formula  space group  system  theory  remark  result  observed
MgPd<sub>5</sub>Al<sub>4</sub>  #123  -2% equibiaxial strain in (100)  OFR2  -  DOS within ~0.2 eV of E<sub>F</sub> 0.341 states/eV per atom; average in-plane stress (σ<sub>xx</sub> + σ<sub>yy</sub>)/2 (tensile > 0) -2.677 GPa  -
Pd<sub>7</sub>Cu<sub>2</sub>  #12  -  hybrid DFT (HSE06)  -  DOS within ~0.2 eV of E<sub>F</sub> 0.612 states/eV per atom  -
Lu<sub>3</sub>GaO  #221  -  DFT (PBEsol)  -  DOS within ~0.2 eV of E<sub>F</sub> 0.570 states/eV per atom; Voigt–Reuss–Hill shear modulus 52.07 GPa; Hill-averaged Young's modulus 133.3 GPa; C<sub>11</sub> 189.7 GPa; C<sub>12</sub> 57.04 GPa; C<sub>44</sub> 44.26 GPa  -
SrNiCoSn<sub>2</sub>  #129  -0.5% equibiaxial strain in (001)  TM  -  DOS within ~0.2 eV of E<sub>F</sub> 0.893 states/eV per atom  -
RuIrNi<sub>3</sub>Al<sub>5</sub>  #99  +2% equibiaxial strain in (001)  rMS-RPBEl  -  DOS within ~0.2 eV of E<sub>F</sub> 0.343 states/eV per atom  -
Hf<sub>3</sub>IrAu<sub>2</sub>Al<sub>3</sub>  #189  under an applied pressure of 4 GPa  vdW-DF-C09  -  DOS within ~0.2 eV of E<sub>F</sub> 0.492 states/eV per atom  -
Ti<sub>3</sub>MoSi<sub>4</sub>  #47  -3% equibiaxial strain in (001)  hybrid DFT (HSE06)  -  DOS within ~0.2 eV of E<sub>F</sub> 0.364 states/eV per atom  -
Y<sub>3</sub>Au<sub>2</sub>Ag<sub>3</sub>  #189  ε_[11-20] = +1%, uniaxial  DFT (r2SCAN)  -  DOS within ~0.2 eV of E<sub>F</sub> 0.551 states/eV per atom; energy relative to the unstrained structure 0.539 meV atom⁻¹; uniaxial stress σ (positive in tension) 0.800 GPa  -
PbCdTe<sub>2</sub>  #38  -  MS-PBEl  -  DOS within ~0.2 eV of E<sub>F</sub> 0.160 states/eV per atom  -
BaCu<sub>2</sub>O<sub>3</sub>  #65  +0.5% equibiaxial strain in (001)  vdW-DF-C09  -  DOS within ~0.2 eV of E<sub>F</sub> 0.302 states/eV per atom  -
NiTaMo4  Cmmm  -  AM05  -  DOS within ~0.2 eV of E<sub>F</sub> 1.139 states/eV per atom  -
RhCo3Al4  P4/mmm  -  revTPSS  -  DOS within ~0.2 eV of E<sub>F</sub> 0.464 states/eV per atom  -
Pb<sub>2</sub>SnZnTe<sub>4</sub>  #123  under an applied pressure of 6 GPa  TPSS  -  DOS within ~0.2 eV of E<sub>F</sub> 0.207 states/eV per atom  -
CrMn<sub>2</sub>Fe  #225  -  PBEsol+SOC  doubtful  DOS within ~0.2 eV of E<sub>F</sub> 0.932 states/eV per atom; largest atomic spin magnetic moment 2.489 μ_B; magnitude of the largest atomic orbital magnetic moment 0.018 μ_B  -
La<sub>3</sub>Li<sub>2</sub>Sn<sub>2</sub>  #71  -1.2% equibiaxial strain in (001)  DFT (PBEsol)  -  DOS within ~0.2 eV of E<sub>F</sub> 1.044 states/eV per atom; energy relative to the unstrained structure 1.473 meV atom⁻¹; average in-plane stress (σ<sub>xx</sub> + σ<sub>yy</sub>)/2 (tensile > 0) -0.691 GPa  -
Ta3Ti2W3  Immm  +1.6% uniaxial strain along [001], other dimensions held  DFT (PBEsol)  -  DOS within ~0.2 eV of E<sub>F</sub> 1.078 states/eV per atom; energy relative to the unstrained structure 3.915 meV atom⁻¹; uniaxial stress σ (positive in tension) 4.685 GPa  -
Eu<sub>2</sub>CuAu<sub>3</sub>Pb<sub>4</sub>  #21  -  DFT (PBEsol)  -  DOS within ~0.2 eV of E<sub>F</sub> 1.231 states/eV per atom; spin polarization near the Fermi level 73.23 %; largest atomic spin magnetic moment 6.606 μ_B  -
YScTi<sub>4</sub>Co<sub>2</sub>  #6  -  DFT-LDA  doubtful: the average over energy may be far from the value at the Fermi level itself, and can even change the other way  DOS within ~0.2 eV of E<sub>F</sub> 1.314 states/eV per atom  -
Fe<sub>4</sub>MnAl<sub>2</sub>  #166  under an applied pressure of 2 GPa  PBEsol+SOC  -  DOS within ~0.2 eV of E<sub>F</sub> 1.021 states/eV per atom; largest atomic spin magnetic moment 2.165 μ_B; magnitude of the largest atomic orbital magnetic moment 0.053 μ_B  -
MgGa<sub>6</sub>Al  #123  under an applied pressure of 10 GPa  MS2  -  DOS within ~0.2 eV of E<sub>F</sub> 0.341 states/eV per atom  -
MoNi<sub>5</sub>Al<sub>4</sub>  #123  -  MVS  -  DOS within ~0.2 eV of E<sub>F</sub> 0.594 states/eV per atom  -
TaSn<sub>2</sub>S<sub>6</sub>  #148  -  r2SCAN+rVV10  -  DOS within ~0.2 eV of E<sub>F</sub> 0.222 states/eV per atom  -
VNi<sub>2</sub>Al  #123  -2% equibiaxial strain in (001)  MS-PBEl  -  DOS within ~0.2 eV of E<sub>F</sub> 0.900 states/eV per atom; average Fermi velocity 3.143 10⁵ m/s; energy relative to the unstrained structure 5.188 meV atom⁻¹; average in-plane stress (σ<sub>xx</sub> + σ<sub>yy</sub>)/2 (tensile > 0) -4.289 GPa  -
SrCaP<sub>4</sub>  #5  -  HISS+SOC  -  DOS within ~0.2 eV of E<sub>F</sub> 0.155 states/eV per atom  -
CoPd  #62  -  HSEsol  -  DOS within ~0.2 eV of E<sub>F</sub> 0.320 states/eV per atom; spin polarization near the Fermi level -44.94 %; largest atomic spin magnetic moment 2.410 μ_B  CoPd (phase not stated): ordered moment 2 μB (for Co, neutron diffraction)
Ir<sub>3</sub>Zn<sub>4</sub>  #166  -  WC  -  DOS within ~0.2 eV of E<sub>F</sub> 0.672 states/eV per atom  -
AuAsSe  #11  under an applied pressure of 3 GPa  WC  doubtful  DOS within ~0.2 eV of E<sub>F</sub> 0.389 states/eV per atom  -
Pd<sub>3</sub>In<sub>4</sub>  #12  at the lattice parameters of Au<sub>3</sub>In<sub>4</sub>  DFT-LDA  -  DOS within ~0.2 eV of E<sub>F</sub> 0.467 states/eV per atom  -
WRu<sub>8</sub>  #139  -  DFT (PBEsol)  -  DOS within ~0.2 eV of E<sub>F</sub> 1.086 states/eV per atom; Voigt–Reuss–Hill shear modulus 181.3 GPa; Hill-averaged Young's modulus 461.7 GPa; C<sub>11</sub> 624.1 GPa; C<sub>12</sub> 133.1 GPa; C<sub>13</sub> 259.7 GPa  -
Hf<sub>3</sub>Fe<sub>4</sub>Al  #166  -  DFT (PBEsol)  -  DOS within ~0.2 eV of E<sub>F</sub> 0.858 states/eV per atom  -
PtLi  #59  -  SCAN+rVV10  -  DOS within ~0.2 eV of E<sub>F</sub> 0.550 states/eV per atom; average Fermi velocity 4.613 10⁵ m/s  -
A15 V3Au  Pm-3n  +2% uniaxial strain along [110], other dimensions held  hybrid DFT (HSE06)  -  DOS within ~0.2 eV of E<sub>F</sub> 0.609 states/eV per atom  -